Relaxed structures from a DFT study of these cases:
- Ge on Ga's site with added H near the interface of Si3N4 on the polar faces of GaN
- Ge on Ga's site near the interface of Si3N4 on the polar faces of GaN

They can include metastable forms and reference structures, such as a clean host or a free molecule. Learned potentials proposed many of the starting structures, and made any amorphous part.

A periodic cell (Ga74GeH22N146Si50), relaxed in r2SCAN:
293
Lattice="11.4786 0 0 -0.4415 11.4701 0 -0.2932 -0.2245 23.9293" pbc="T T T"
H 7.209 10.323 0.014
N 10.151 1.235 0.436
N 0.027 6.631 0.547
N 9.178 4.41 0.681
N 1.675 0.428 0.827
N 6.976 1.977 0.771
N 3.828 2.715 0.838
N 0.755 3.568 0.833
N 6.124 4.987 0.761
N 2.152 8.859 0.834
N 10.527 9.638 0.779
N 4.288 11.091 0.778
N 3.046 5.78 0.861
N 8.299 7.358 0.916
N 5.245 8.08 0.878
N 7.4 10.412 1.002
Ga 8.719 2.51 1.23
Ga 0.399 1.681 1.344
Ga 10.127 7.844 1.348
Ga 9.218 10.976 1.302
Ga 6.508 0.289 1.427
Ga 5.68 3.179 1.404
Ga 10.944 4.877 1.417
Ga 4.741 6.264 1.41
Ga 1.776 7.032 1.37
Ga 0.827 10.185 1.388
Ga 3.357 0.903 1.451
Ga 2.574 4.089 1.461
Ga 7.838 5.567 1.455
Ga 6.983 8.612 1.529
Ga 3.902 9.34 1.491
N 8.768 2.534 3.239
N 0.353 1.754 3.314
N 10.957 4.844 3.336
N 10.095 7.861 3.313
N 9.196 10.953 3.285
N 6.495 0.221 3.372
N 3.447 0.956 3.401
N 5.636 3.273 3.364
N 2.558 4.012 3.404
N 7.861 5.568 3.374
N 4.8 6.324 3.379
N 1.681 7.097 3.354
N 6.98 8.609 3.431
N 3.89 9.37 3.409
N 0.793 10.129 3.366
Ga 10.074 1.279 3.932
Ga 6.994 2.009 3.949
Ga 7.404 10.434 3.943
Ga 1.659 0.455 3.99
Ga 3.885 2.74 4.025
Ga 0.792 3.519 3.992
Ga 9.196 4.288 3.974
Ga 6.091 5.042 4.017
Ga 3.013 5.813 3.983
Ga -0.063 6.613 4.019
Ga 8.338 7.352 4.012
Ga 2.103 8.869 4.027
Ga 10.507 9.663 3.979
Ga 4.317 11.167 4.048
Ga 5.213 8.09 4.05
N 10.074 1.308 5.869
N 6.986 2.003 5.921
N 0.799 3.522 5.948
N 9.2 4.314 5.922
N 3.015 5.809 5.948
N 7.362 10.423 5.869
N 1.654 0.453 5.969
N 3.884 2.745 5.976
N 6.109 5.048 5.959
N -0.073 6.601 5.966
N 8.341 7.375 5.958
N 5.21 8.103 5.986
N 2.104 8.883 5.98
N 10.475 9.694 5.963
N 4.299 11.169 5.988
Ga 9.103 11.013 6.431
Ga 6.512 0.229 6.587
Ga 3.411 0.971 6.625
Ga 0.35 1.741 6.603
Ga 8.736 2.537 6.574
Ga 5.654 3.259 6.588
Ga 2.564 4.029 6.599
Ga 10.969 4.8 6.588
Ga 7.875 5.586 6.566
Ga 4.776 6.309 6.599
Ga 1.708 7.087 6.602
Ga 10.102 7.9 6.618
Ga 6.99 8.649 6.557
Ga 3.879 9.379 6.612
Ga 0.777 10.149 6.644
N 8.736 11.357 8.266
N 6.408 0.251 8.549
N 8.695 2.632 8.524
N 5.638 3.266 8.539
N 11.001 4.763 8.541
N 7.875 5.634 8.505
N 4.797 6.298 8.547
N 1.749 7.062 8.545
N 7.017 8.664 8.508
N 3.379 0.971 8.583
N 0.35 1.705 8.583
N 2.568 4.011 8.559
N 10.192 7.839 8.579
N 3.917 9.35 8.553
N 0.875 10.074 8.642
H 9.435 10.676 8.648
Ga 9.193 4.374 9.137
Ga 8.367 7.405 9.137
Ga 5.261 8.084 9.14
Ga 10.01 1.361 9.159
Ga 6.962 2.009 9.171
Ga 3.883 2.745 9.217
Ga 0.832 3.487 9.239
Ga 6.137 5.034 9.155
Ga 3.036 5.779 9.207
Ga 0 6.538 9.159
Ga 7.298 10.466 9.16
Ga 4.246 11.152 9.188
Ga 1.664 0.421 9.308
Ga 2.2 8.807 9.255
Ge 10.634 9.609 9.427
N 10.068 1.225 11.099
N 7.001 1.957 11.145
N 9.215 4.338 11.063
N 6.163 4.979 11.108
N -0.019 6.595 11.08
N 8.385 7.377 11.053
N 5.284 8.037 11.079
N 7.45 10.394 11.128
N 4.285 11.083 11.124
N 3.91 2.744 11.174
N 0.844 3.496 11.24
N 3.032 5.779 11.153
N 2.195 8.802 11.21
N 1.73 0.402 11.291
N 10.679 9.662 11.487
Ga 6.492 0.154 11.714
Ga 8.78 2.552 11.693
Ga 10.983 4.834 11.67
Ga 7.888 5.618 11.725
Ga 4.822 6.242 11.71
Ga 7.033 8.585 11.71
Ga 5.681 3.213 11.774
Ga 1.709 7.024 11.844
Ga 10.133 7.833 11.793
Ga 3.975 9.268 11.77
Ga 9.177 10.962 11.819
Ga 3.503 0.957 11.874
Ga 0.354 1.683 11.852
Ga 2.619 4.032 11.93
Ga 1.012 10.075 12.096
H 0.172 1.501 13.387
N 6.12 -0.031 13.544
H 3.787 1.114 13.456
N 8.964 2.926 13.546
N 10.817 5.167 13.602
N 8.094 5.748 13.643
N 5.033 6.082 13.607
N 7.01 8.261 13.601
N 10.017 7.768 13.675
N 2.964 4.257 13.805
N 1.425 7.106 13.765
N 4.092 8.654 13.761
N 9.042 -0.032 13.923
N 5.594 3.116 13.865
H 0.002 4.494 14.019
N 1.637 9.797 14.004
H 6.566 3.365 14.087
Si 9.166 4.545 14.086
H 4.292 9.591 14.145
Si 8.417 7.387 14.172
Si 5.523 7.586 14.205
Si -0.191 6.798 14.296
Si 4.572 4.629 14.359
H 0.468 2.627 14.468
Si 2.42 8.305 14.508
H 9.342 10.937 14.462
Si 5.613 1.303 14.573
Si 6.979 11.146 14.615
Si 8.854 1.684 14.703
N 0.57 3.368 15.166
N 7.273 1.348 15.272
Si 2.192 3.883 15.276
Si 0.927 10.572 15.277
N 1.539 0.782 15.509
N 10.698 10.611 15.685
N 9.217 4.297 15.754
N 4.673 0.435 15.907
N 10.112 1.807 15.907
N 3.386 2.716 15.852
N 5.715 7.623 15.917
N 8.483 7.832 15.875
N 6.607 10.151 15.93
N -0.367 6.758 16.039
N 4.724 4.813 16.091
Si 10.627 3.43 16.183
N 2.827 8.01 16.193
Si -0.088 0.776 16.281
Si 3.038 1.155 16.284
H 9.054 5.087 16.364
N 1.967 5.23 16.408
Si 7.056 8.567 16.453
Si 9.822 7.559 16.912
Si 4.4 7.903 16.916
N 1.312 10.008 16.919
Si 5.29 10.843 16.922
Si 4.554 3.321 16.985
H 6.438 2.038 17.067
Si 3.465 5.374 17.208
Si 0.516 5.721 17.173
Si -0.344 10.174 17.31
N 4.27 9.555 17.54
N 11.084 4.181 17.624
Si 2.534 9.143 17.62
N 5.712 2.341 17.723
H 6.824 6.027 17.844
N 2.606 1.333 17.93
N -0.134 0.294 18.007
N 10.32 8.892 17.951
N 9.41 6.411 18.102
N 4.086 6.673 18.114
N 6.868 0.101 18.178
N 3.512 3.981 18.202
N 7.098 8.748 18.164
H 2.061 0.591 18.344
H 8.752 2.115 18.642
N 0.619 6.721 18.606
Si 7.937 5.971 18.804
Si 2.681 2.713 18.937
Si 7.383 10.341 18.889
N 9.647 2.182 19.12
Si 10.067 3.864 19.059
Si 5.926 1.255 19.156
N 8.362 4.404 19.343
N 2.123 8.828 19.35
Si 10.371 0.665 19.42
Si 10.578 6.49 19.386
N 8.99 10.65 19.509
Si 6.511 8.108 19.729
Si 10.121 9.276 19.652
Si 4.29 6.256 19.837
N 4.984 -0.082 19.955
N 1.306 3.011 19.965
Si 1.619 7.248 19.957
N 3.819 2.284 20.124
N 10.934 4.953 20.085
N 5.439 4.882 20.173
N 2.579 5.84 20.284
N 7.507 6.843 20.256
N 9.91 7.753 20.327
N 4.904 7.906 20.284
N 6.646 9.738 20.324
N 6.407 2.453 20.377
Si 7.121 4.018 20.442
N 2.148 0.304 20.511
Si 1.133 4.635 20.618
N -0.018 9.872 20.605
Si 1.726 10.048 20.59
Si 3.782 0.726 20.797
Si 4.902 3.349 20.761
Si 4.788 9.722 20.81
N 10.993 0.923 21.137
Si 1.134 1.583 21.055
H -0.379 10.687 21.119
Si 8.702 7.36 21.476
H 0.177 8.221 21.529
N 0.715 7.355 21.572
N 3.143 9.863 21.683
Si 7.266 10.083 21.922
N 8.365 0.276 22.14
N 7.364 4.292 22.178
N 0.779 4.82 22.327
N 8.213 8.736 22.324
N 4.517 3.628 22.415
N 9.552 6.017 22.365
N 5.533 10.139 22.411
H 7.56 0.82 22.477
N 4.079 0.931 22.474
Si 9.803 1.253 22.496
N 1.674 2.291 22.538
N 10.119 3.028 22.516
H 5.495 6.115 22.557
Si -0.158 6.229 22.655
Si 8.969 4.391 22.837
Si 5.785 4.718 22.941
Si 3.426 2.398 23.046
Si 0.378 3.344 23.041
Si 4.049 10.819 22.96
H 1.915 8.633 23.741
H 10.166 9.393 23.687
H 7.963 7.284 23.833
H 4.977 7.908 23.788

A periodic cell (Ga74GeH22N146Si50, charge +1, net moment 1 μB), relaxed in r2SCAN:
293
Lattice="11.4786 0 0 -0.4415 11.4701 0 -0.2932 -0.2245 23.9293" pbc="T T T"
H 7.236 10.297 0.028
N 10.16 1.232 0.447
N 0.034 6.628 0.548
N 9.185 4.404 0.691
N 6.994 1.966 0.806
N 3.84 2.713 0.843
N 0.763 3.566 0.841
N 6.133 4.98 0.769
N 2.169 8.855 0.833
N 10.539 9.634 0.785
N 4.303 11.091 0.786
N 1.686 0.433 0.851
N 3.058 5.776 0.873
N 8.304 7.353 0.931
N 5.266 8.078 0.898
N 7.416 10.402 1.016
Ga 8.74 2.499 1.247
Ga 10.135 7.836 1.342
Ga 9.231 10.973 1.309
Ga 6.528 0.273 1.447
Ga 0.402 1.68 1.357
Ga 5.691 3.172 1.408
Ga 10.951 4.875 1.419
Ga 4.755 6.261 1.412
Ga 1.784 7.028 1.363
Ga 0.843 10.181 1.38
Ga 3.376 0.902 1.453
Ga 2.584 4.083 1.463
Ga 7.846 5.558 1.461
Ga 3.919 9.338 1.49
Ga 7 8.612 1.56
N 0.355 1.742 3.341
N 8.796 2.504 3.273
N 10.967 4.834 3.344
N 10.106 7.844 3.312
N 9.219 10.937 3.297
N 6.533 0.196 3.405
N 3.475 0.947 3.409
N 5.654 3.259 3.373
N 2.572 4 3.409
N 7.876 5.549 3.386
N 4.816 6.315 3.387
N 1.692 7.087 3.356
N 3.911 9.363 3.414
N 0.816 10.121 3.362
N 7.004 8.61 3.469
Ga 1.683 0.451 3.976
Ga 10.09 1.237 3.983
Ga 7.013 1.996 3.955
Ga 3.902 2.733 4.026
Ga 0.804 3.512 3.991
Ga 9.211 4.265 3.98
Ga 6.102 5.028 4.018
Ga 3.026 5.804 3.977
Ga -0.052 6.602 4.014
Ga 8.353 7.333 4.015
Ga 2.125 8.858 4.012
Ga 10.529 9.644 3.954
Ga 7.454 10.427 3.999
Ga 5.229 8.081 4.054
Ga 4.344 11.156 4.053
N 7.008 1.985 5.933
N 9.216 4.271 5.937
N 3.023 5.802 5.948
N 10.528 9.645 5.927
N 1.686 0.453 5.963
N 10.092 1.219 5.96
N 3.901 2.739 5.983
N 0.81 3.516 5.951
N 6.117 5.03 5.965
N -0.069 6.587 5.974
N 8.348 7.345 5.969
N 5.226 8.093 5.993
N 2.132 8.871 5.97
N 7.454 10.412 5.962
N 4.343 11.158 6.003
Ga 6.558 0.21 6.594
Ga 3.446 0.963 6.618
Ga 0.381 1.739 6.606
Ga 8.761 2.49 6.583
Ga 5.673 3.241 6.59
Ga 2.578 4.022 6.596
Ga 10.978 4.787 6.587
Ga 7.885 5.548 6.56
Ga 4.785 6.296 6.596
Ga 1.717 7.08 6.588
Ga 10.105 7.884 6.585
Ga 7 8.622 6.571
Ga 3.897 9.37 6.607
Ga 0.809 10.144 6.578
Ga 9.216 10.907 6.575
N 8.764 2.483 8.542
N 5.668 3.231 8.545
N 10.988 4.805 8.544
N 7.89 5.568 8.501
N 4.791 6.284 8.546
N 1.722 7.081 8.535
N 6.992 8.623 8.519
N 6.554 0.189 8.562
N 3.433 0.952 8.582
N 0.392 1.753 8.575
N 2.58 4.015 8.559
N 10.125 7.97 8.581
N 3.884 9.356 8.551
N 0.78 10.111 8.587
N 9.237 10.865 8.573
Ga 9.207 4.296 9.132
Ga -0.038 6.597 9.147
Ga 8.319 7.353 9.127
Ga 5.227 8.075 9.141
Ga 10.101 1.237 9.204
Ga 6.992 1.976 9.193
Ga 3.897 2.744 9.22
Ga 0.837 3.528 9.243
Ga 6.13 5.013 9.159
Ga 3.022 5.79 9.201
Ga 2.15 8.833 9.23
Ga 7.423 10.382 9.195
Ga 4.317 11.137 9.182
Ga 1.693 0.456 9.291
Ge 10.553 9.703 9.282
H -0.013 -0.015 10.162
N 8.338 7.366 11.034
N 9.198 4.338 11.054
N 6.141 4.978 11.109
N 3.007 5.795 11.146
N -0.053 6.62 11.059
N 5.246 8.041 11.075
N 4.278 11.087 11.116
N 10.051 1.245 11.157
N 6.989 1.956 11.159
N 3.896 2.751 11.174
N 0.829 3.519 11.243
N 2.15 8.823 11.18
N 7.425 10.386 11.156
N 1.729 0.424 11.299
N 10.538 9.697 11.259
Ga 6.472 0.154 11.723
Ga 8.756 2.575 11.711
Ga 10.961 4.854 11.665
Ga 7.864 5.613 11.725
Ga 4.798 6.245 11.712
Ga 10.082 7.845 11.734
Ga 6.994 8.577 11.71
Ga 5.665 3.215 11.785
Ga 1.681 7.037 11.827
Ga 3.941 9.276 11.762
Ga 3.51 0.966 11.884
Ga 0.352 1.721 11.885
Ga 2.608 4.047 11.934
Ga 9.093 11.009 11.896
Ga 0.969 10.093 12.036
H 0.199 1.507 13.413
H 3.759 1.113 13.46
N 6.109 -0.01 13.551
N 8.948 2.952 13.556
N 10.796 5.201 13.591
N 8.09 5.779 13.635
N 5.018 6.097 13.603
N 10.003 7.828 13.623
N 6.985 8.28 13.594
N 1.405 7.121 13.741
N 4.061 8.677 13.745
N 2.955 4.271 13.802
N 9.037 -0.023 13.929
N 5.585 3.128 13.868
H -0.012 4.537 14.017
N 1.562 9.805 13.958
H 6.557 3.379 14.09
Si 9.153 4.574 14.093
H 4.266 9.612 14.134
Si 8.403 7.423 14.156
Si 5.499 7.604 14.202
Si -0.214 6.836 14.273
Si 4.561 4.644 14.364
H 0.452 2.654 14.462
Si 2.389 8.325 14.49
H 9.335 10.957 14.491
Si 5.607 1.322 14.587
Si 6.965 11.161 14.623
Si 8.842 1.713 14.717
N 0.554 3.401 15.153
N 7.268 1.361 15.28
Si 2.179 3.901 15.274
Si 0.895 10.593 15.258
N 1.525 0.8 15.504
N 10.671 10.639 15.678
N 3.372 2.732 15.849
N 9.205 4.322 15.756
N 4.662 0.451 15.905
N 10.105 1.831 15.907
N 5.698 7.642 15.909
N 8.475 7.858 15.857
N 6.594 10.164 15.931
N -0.385 6.786 16.016
N 4.714 4.826 16.091
Si 10.618 3.455 16.181
N 2.809 8.035 16.171
Si -0.097 0.798 16.288
Si 3.025 1.17 16.283
H 9.042 5.106 16.375
N 1.957 5.252 16.398
Si 7.043 8.58 16.451
Si 9.808 7.579 16.906
Si 4.38 7.919 16.908
N 1.29 10.017 16.892
Si 5.277 10.857 16.927
Si 4.542 3.334 16.987
H 6.433 2.058 17.076
Si 3.451 5.386 17.208
Si 0.505 5.747 17.159
Si -0.362 10.19 17.302
N 4.25 9.57 17.532
N 11.08 4.204 17.619
Si 2.513 9.161 17.609
N 5.699 2.353 17.724
H 6.814 6.036 17.843
N 2.596 1.344 17.929
N 10.304 8.909 17.945
N -0.14 0.309 18.006
N 9.4 6.426 18.092
N 4.067 6.691 18.106
N 6.857 0.112 18.177
N 3.498 3.993 18.2
N 7.09 8.758 18.16
H 2.058 0.6 18.348
N 0.608 6.743 18.591
H 8.738 2.134 18.675
Si 7.93 5.982 18.802
Si 2.675 2.722 18.941
Si 7.376 10.353 18.888
N 9.649 2.198 19.12
Si 10.066 3.878 19.059
Si 5.916 1.266 19.159
N 8.36 4.417 19.343
N 2.11 8.844 19.34
Si 10.366 0.677 19.424
Si 10.57 6.504 19.378
N 8.983 10.665 19.507
Si 6.506 8.116 19.728
Si 10.114 9.289 19.651
Si 4.281 6.269 19.832
Si 1.609 7.261 19.947
N 4.981 -0.076 19.957
N 1.302 3.02 19.969
N 3.819 2.291 20.123
N 10.934 4.971 20.081
N 5.432 4.894 20.172
N 2.569 5.853 20.276
N 7.503 6.852 20.255
N 9.902 7.763 20.323
N 4.898 7.916 20.278
N 6.645 9.746 20.325
N 6.405 2.465 20.375
Si 7.12 4.029 20.443
N 2.146 0.313 20.512
Si 1.131 4.646 20.618
N -0.025 9.882 20.604
Si 1.721 10.058 20.59
Si 3.779 0.732 20.801
Si 4.9 3.36 20.761
Si 4.784 9.728 20.811
N 10.992 0.93 21.139
Si 1.133 1.591 21.059
H -0.385 10.695 21.12
Si 8.698 7.366 21.477
H 0.168 8.227 21.526
N 0.708 7.363 21.567
N 3.14 9.87 21.683
Si 7.264 10.088 21.924
N 8.366 0.28 22.15
N 7.366 4.296 22.181
N 0.779 4.824 22.328
N 8.21 8.74 22.33
N 4.519 3.632 22.419
N 9.551 6.021 22.37
N 5.533 10.14 22.413
H 7.563 0.823 22.488
N 4.08 0.934 22.478
Si 9.805 1.255 22.499
N 1.677 2.294 22.544
N 10.123 3.03 22.525
H 5.497 6.119 22.57
Si -0.159 6.232 22.651
Si 8.972 4.392 22.841
Si 5.788 4.72 22.945
Si 3.43 2.401 23.049
Si 0.383 3.348 23.046
Si 4.053 10.822 22.963
H 1.935 8.627 23.74
H 10.173 9.392 23.693
H 7.954 7.284 23.849
H 5.013 7.909 23.807

A periodic cell (Ga74GeH22N146Si50, charge +2), relaxed in r2SCAN:
293
Lattice="11.4786 0 0 -0.4415 11.4701 0 -0.2932 -0.2245 23.9293" pbc="T T T"
H 7.163 10.287 0.016
N 10.149 1.232 0.451
N 0.027 6.63 0.543
N 9.172 4.405 0.679
N 6.974 1.962 0.793
N 3.835 2.716 0.83
N 0.751 3.563 0.848
N 6.123 4.982 0.76
N 2.164 8.852 0.815
N 10.527 9.625 0.752
N 4.296 11.086 0.779
N 1.67 0.44 0.945
N 3.053 5.785 0.858
N 8.293 7.354 0.925
N 5.255 8.079 0.893
N 7.392 10.395 0.996
Ga 8.716 2.508 1.211
Ga 10.122 7.833 1.331
Ga 0.827 10.155 1.348
Ga 9.208 10.954 1.258
Ga 6.518 0.272 1.441
Ga 3.394 0.909 1.432
Ga 0.377 1.691 1.355
Ga 5.682 3.177 1.395
Ga 2.589 4.09 1.433
Ga 10.933 4.89 1.39
Ga 7.834 5.56 1.45
Ga 4.749 6.263 1.401
Ga 1.776 7.028 1.355
Ga 3.909 9.336 1.486
Ga 6.988 8.609 1.554
N 8.762 2.521 3.241
N 10.943 4.855 3.317
N 10.092 7.845 3.306
N 0.803 10.081 3.336
N 9.199 10.907 3.256
N 6.531 0.193 3.404
N 3.501 0.949 3.39
N 0.339 1.746 3.438
N 5.641 3.263 3.365
N 2.585 4.008 3.383
N 7.865 5.549 3.379
N 4.811 6.316 3.381
N 1.686 7.08 3.354
N 3.9 9.361 3.413
N 6.992 8.604 3.465
Ga 1.73 0.391 3.86
Ga 9.99 1.209 3.886
Ga 6.988 1.999 3.949
Ga 0.811 3.599 3.907
Ga 10.517 9.637 3.946
Ga 3.897 2.734 4.021
Ga 9.197 4.27 3.968
Ga 6.094 5.029 4.013
Ga 3.029 5.809 3.973
Ga -0.063 6.614 4.01
Ga 8.341 7.329 4.009
Ga 2.12 8.844 4.017
Ga 7.439 10.412 3.995
Ga 5.219 8.078 4.052
Ga 4.349 11.148 4.055
N 1.701 0.424 5.91
N 10.023 1.196 5.894
Ga 0.347 1.728 5.893
N 6.996 1.984 5.929
N 0.809 3.551 5.9
N 9.212 4.265 5.928
N 3.014 5.796 5.947
N 10.522 9.645 5.925
N 3.887 2.735 5.98
N 6.109 5.026 5.961
N -0.077 6.58 5.972
N 8.341 7.34 5.964
N 5.216 8.091 5.992
N 2.117 8.875 5.979
N 7.449 10.407 5.962
N 4.333 11.156 6.005
Ga 6.552 0.206 6.595
Ga 3.441 0.963 6.623
Ga 8.743 2.496 6.58
Ga 5.663 3.24 6.592
Ga 2.577 4.018 6.605
Ga 10.963 4.786 6.593
Ga 7.876 5.544 6.558
Ga 4.779 6.293 6.597
Ga 1.71 7.076 6.592
Ga 10.096 7.876 6.58
Ga 6.991 8.615 6.572
Ga 3.889 9.366 6.612
Ga 0.794 10.142 6.598
Ga 9.207 10.89 6.585
H 0.6 1.693 7.874
N 8.769 2.473 8.535
N 5.662 3.224 8.545
N 10.995 4.786 8.547
N 7.891 5.556 8.498
N 4.791 6.279 8.544
N 1.717 7.077 8.536
N 6.993 8.619 8.518
N 6.56 0.183 8.561
N 3.428 0.942 8.586
N 2.571 4.005 8.565
N 10.122 7.959 8.575
N 3.878 9.353 8.554
N 0.761 10.134 8.624
N 9.26 10.867 8.59
N 0.416 1.717 8.87
Ga 9.207 4.289 9.142
Ga 8.311 7.342 9.131
Ga 5.225 8.071 9.147
Ga 6.987 1.972 9.199
Ga 3.895 2.737 9.236
Ga 6.128 5.006 9.165
Ga 3.025 5.79 9.207
Ga -0.04 6.589 9.154
Ga 2.146 8.825 9.243
Ga 7.424 10.374 9.205
Ga 4.327 11.129 9.189
Ga 10.052 1.218 9.252
Ga 0.854 3.575 9.331
Ge 10.544 9.67 9.292
Ga 1.766 0.393 9.411
N 8.341 7.362 11.034
N 9.2 4.329 11.058
N 6.142 4.971 11.11
N 3.008 5.787 11.147
N -0.056 6.618 11.062
N 5.245 8.036 11.076
N 4.274 11.084 11.121
N 10.057 1.228 11.169
N 6.993 1.952 11.158
N 3.892 2.74 11.185
N 2.15 8.816 11.186
N 10.545 9.717 11.233
N 7.427 10.382 11.158
N 1.724 0.4 11.346
N 0.828 3.526 11.295
Ga 6.473 0.15 11.73
Ga 8.763 2.563 11.725
Ga 10.952 4.861 11.695
Ga 7.866 5.608 11.732
Ga 4.8 6.24 11.718
Ga 10.084 7.859 11.733
Ga 6.993 8.572 11.714
Ga 5.667 3.208 11.795
Ga 1.683 7.029 11.834
Ga 3.942 9.27 11.773
Ga 3.509 0.956 11.918
Ga 0.346 1.705 11.905
Ga 9.095 11.001 11.908
Ga 2.615 4.046 11.961
Ga 0.965 10.075 12.06
H 0.184 1.495 13.43
H 3.761 1.111 13.483
N 6.112 -0.012 13.555
N 8.947 2.951 13.564
N 10.79 5.203 13.606
N 8.091 5.779 13.637
N 5.024 6.093 13.606
N 10.005 7.835 13.62
N 6.987 8.28 13.594
N 1.406 7.114 13.743
N 4.062 8.673 13.748
N 2.964 4.273 13.814
N 9.041 -0.032 13.931
N 5.591 3.123 13.872
H -0.015 4.54 14.033
N 1.562 9.794 13.965
H 6.563 3.372 14.092
Si 9.148 4.573 14.106
H 4.266 9.606 14.141
Si 8.406 7.425 14.157
Si 5.502 7.601 14.207
Si -0.214 6.839 14.278
Si 4.57 4.642 14.374
H 0.454 2.653 14.466
Si 2.391 8.315 14.497
H 9.339 10.951 14.498
Si 5.614 1.318 14.597
Si 6.969 11.154 14.626
Si 8.846 1.709 14.724
N 0.556 3.401 15.155
N 7.273 1.354 15.285
Si 2.182 3.898 15.282
Si 0.898 10.589 15.262
N 1.53 0.796 15.503
N 10.674 10.636 15.678
N 9.203 4.318 15.767
N 4.665 0.446 15.908
N 10.109 1.828 15.91
N 3.377 2.729 15.853
N 5.7 7.637 15.912
N 8.478 7.857 15.857
N 6.595 10.158 15.932
N -0.383 6.787 16.019
N 4.721 4.823 16.098
Si 10.62 3.453 16.186
N 2.811 8.03 16.174
Si -0.093 0.795 16.289
Si 3.028 1.167 16.285
H 9.042 5.101 16.388
N 1.96 5.25 16.403
Si 7.045 8.575 16.453
Si 9.809 7.578 16.908
Si 4.382 7.915 16.911
N 1.292 10.013 16.895
Si 5.278 10.851 16.929
Si 4.546 3.33 16.992
H 6.437 2.055 17.079
Si 3.454 5.383 17.213
Si 0.508 5.745 17.161
Si -0.361 10.186 17.303
N 4.252 9.565 17.535
N 11.083 4.202 17.622
Si 2.515 9.158 17.611
N 5.702 2.348 17.727
H 6.813 6.034 17.844
N 2.595 1.34 17.93
N 10.305 8.907 17.947
N -0.137 0.305 18.006
N 9.401 6.423 18.091
N 4.069 6.688 18.109
N 6.86 0.106 18.177
N 3.5 3.99 18.204
N 7.092 8.753 18.161
H 2.054 0.596 18.346
N 0.609 6.74 18.594
H 8.741 2.132 18.666
Si 7.93 5.98 18.8
Si 2.672 2.719 18.94
Si 7.379 10.348 18.887
N 9.648 2.195 19.121
Si 10.067 3.876 19.06
Si 5.921 1.259 19.158
N 8.36 4.415 19.342
N 2.112 8.841 19.342
Si 10.364 0.673 19.417
Si 10.57 6.501 19.377
N 8.984 10.661 19.509
Si 6.506 8.112 19.726
Si 10.115 9.286 19.652
Si 4.281 6.266 19.834
Si 1.61 7.258 19.946
N 4.982 -0.08 19.958
N 1.3 3.016 19.972
N 3.811 2.288 20.128
N 10.933 4.968 20.085
N 5.432 4.891 20.173
N 2.568 5.849 20.279
N 7.502 6.848 20.255
N 9.903 7.76 20.323
N 4.898 7.913 20.28
N 6.646 9.742 20.325
N 6.403 2.46 20.375
Si 7.116 4.026 20.435
N 2.143 0.308 20.512
Si 1.132 4.644 20.617
N -0.025 9.877 20.608
Si 1.72 10.053 20.588
Si 3.777 0.728 20.796
Si 4.897 3.356 20.754
Si 4.785 9.722 20.807
N 10.989 0.928 21.137
Si 1.131 1.587 21.054
H -0.385 10.691 21.122
Si 8.696 7.365 21.473
H 0.168 8.225 21.526
N 0.709 7.36 21.569
N 3.14 9.864 21.684
Si 7.267 10.083 21.921
N 8.366 0.278 22.151
N 7.359 4.295 22.175
N 0.777 4.819 22.332
N 8.213 8.738 22.334
N 4.514 3.632 22.413
N 9.548 6.02 22.368
N 5.536 10.136 22.413
H 7.558 0.824 22.474
N 4.074 0.929 22.477
Si 9.802 1.257 22.478
N 10.116 3.028 22.525
N 1.666 2.281 22.55
H 5.491 6.124 22.565
Si -0.162 6.23 22.64
Si 8.963 4.395 22.827
Si 5.782 4.723 22.932
Si 3.428 2.401 23.034
Si 0.375 3.342 23.042
Si 4.053 10.816 22.953
H 1.943 8.609 23.722
H 10.152 9.363 23.66
H 7.944 7.29 23.843
H 5.002 7.912 23.802
